Simulation summary

[vdW-DF-C09] CdIrAl₂ (space group Cmcm) (remark: doubtful: it includes the strain energy of another functional's geometry): formation energy = -0.38 eV/atom
[r²SCAN+rVV10] Mg3RuO6 (space group R-3), Os substituting for Ru (site 2 of 2), 1 in 4 (remark: doubtful: it includes the strain energy of another functional's geometry): substitution energy = -1.82 eV